DFT results

amorphous ternary oxide containing gallium and zinc in a mole ratio of 5 to 1, Ga atom (bonded to 5 O; 3.38 Å from the defect) at an O vacancy with one H 4.0 Å away (charge +1; as H on metal; the missing O was bonded to 3 Ga; the metals nearest to the vacant site are Ga at 1.7 Å, Ga at 2.1 Å, Ga at 2.4 Å, Ga at 3.0 Å and Ga at 3.4 Å) by r²SCAN (remark: such values missed their lab check; a learned potential made the glass; includes a lasting rearrangement of the glass) -> ⁷¹Ga quadrupolar coupling constant C_Q -13.7 MHz, electric field gradient asymmetry parameter 0.44
amorphous ternary oxide containing indium and gallium in a mole ratio of 1 to 5, Ga atom (bonded to 4 O; 3.68 Å from the defect) at an O vacancy (charge 0; the missing O was bonded to 3 Ga; nearest metals Ga at 1.4 Å, Ga at 1.8 Å, Ga at 2.2 Å, Ga at 3.4 Å and Ga at 3.4 Å) by r²SCAN (remark: such values missed their lab check; a learned potential made the glass) -> ⁷¹Ga quadrupolar coupling constant C_Q 11.2 MHz, electric field gradient asymmetry parameter 0.78